Computed values

InGa2Sb3 [P3m1] / DFT-PBEsol / E_form: -0.08 eV per atom
CaCdZnSb2 [P3m1] / DFT-PBEsol / E_form: -0.42 eV per atom
Cs2LiSbBr6 [Amm2, #38] / r2SCAN+D3(BJ) (remark: doubtful: it includes the strain energy of another functional's geometry) / E_form: -1.60 eV per atom
Ag2Ni3Sn2 [C2/m, #12] / PET-OMat-S (machine-learned potential) / E_form: 0.04 eV per atom
Al5Cu4Ni [C2/m, #12] / DFT-PBEsol / E_form: -0.32 eV per atom
Fe2PtPd [Pmmm, #47] / DFT-PBE (remark: doubtful: it includes the strain energy of another functional's geometry) / E_form: -0.17 eV per atom
ordered Sn0.5Ge0.5 [F-43m, #216] / DFT-PBE / E_form: 0.02 eV per atom
titanium disulphide [P-3m1, #164], ultrathin sheet, 1 layer / DFT (LDA) / E_form: -1.48 eV per atom
PtNiGe2 [Pmn21] / DFT-PBEsol / E_form: -0.42 eV per atom
γ-Ge3N4 [Fd-3m] / PBE+D3(BJ) (remark: doubtful: it includes the strain energy of another functional's geometry) / E_form: -0.05 eV per atom; vs experiment: Ge3N4 (phase not stated): formation enthalpy = -65.3 kJ/mol (298 K)
HfO2 [Pca21] / optB86b-vdW (remark: doubtful: it includes the strain energy of another functional's geometry) / E_form: -3.80 eV per atom; vs experiment: HfO2 (phase not stated): formation enthalpy = -1140 kJ/mol, or -3.94 eV/atom (298 K)
MoWCSi [P31m, #157] / DFT (LDA) (remark: doubtful: it includes the strain energy of another functional's geometry) / E_form: -0.12 eV per atom
Mo3Al2C [P4132] / DFT-PBE (remark: doubtful: it includes the strain energy of another functional's geometry) / E_form: -0.20 eV per atom
Ti4NbRuC3N3 [Pm, #6] / LAK / E_form: -0.97 eV per atom
Lu2GeSiO7 [Cm] / DFT-PBEsol / E_form: -2.98 eV per atom
ordered In0.4Ga0.6N [C2, #5] / PET-MAD-S 1.6 (machine-learned potential) / E_form: -0.42 eV per atom
ordered K2Na2OI0.5Cl1.5 [Amm2, #38] / MACE-MPA-0 (machine-learned potential) / E_form: -1.51 eV per atom
YScGeSiO7 [P1, #1] / SevenNet-0 (machine-learned potential) / E_form: -2.92 eV per atom
Ag3Cu3Sn2 [Pm, #6] / AM05 (remark: doubtful: it includes the strain energy of another functional's geometry) / E_form: 0.01 eV per atom
In3PAsSb [P3m1, #156] / PET-OMAD-S (machine-learned potential) / E_form: -0.12 eV per atom
Zr4AgCu [C2/m, #12] / DFT-PBEsol / E_form: -0.11 eV per atom
Sn4PbGeTe6 [C2/m, #12] / DFT-PBE (remark: doubtful: it includes the strain energy of another functional's geometry) / E_form: -0.26 eV per atom
MnP-type palladium monosilicide / WC (remark: doubtful: it includes the strain energy of another functional's geometry) / E_form: -0.57 eV per atom; vs experiment: formation enthalpy = -57.8 kJ/mol, or -0.3 eV/atom
ordered Sb2Se0.5STe1.5 [P1, #1] / r2SCAN+D3(BJ) (remark: doubtful: it includes the strain energy of another functional's geometry) / E_form: -0.17 eV per atom
ordered AgAsS1.5Se1.5 [Cm, #8] / DFT (LDA) / E_form: -0.01 eV per atom
ordered In0.125Ga0.5Al0.375As [Pm, #6] / DFT-PBEsol / E_form: -0.34 eV per atom
SnSi5Ge5C [Pm] / DFT (LDA) (remark: doubtful: it includes the strain energy of another functional's geometry) / E_form: 0.22 eV per atom
Hf2Sn2Se5S3, sheet / DFT-PBE / E_form: -0.85 eV per atom
PdNiSi2 [Pmn21, #31] / DFT-PBEsol / E_form: -0.56 eV per atom
GeTiO4 [Cmmm, #65] / SevenNet-0 (machine-learned potential) / E_form: -2.36 eV per atom
CsSrBr3 [Pnma] / rSCAN (remark: doubtful: it includes the strain energy of another functional's geometry) / E_form: -2.38 eV per atom
Sn3SeTe2 [C2/m, #12] / TPSS (remark: doubtful: it includes the strain energy of another functional's geometry) / E_form: -0.37 eV per atom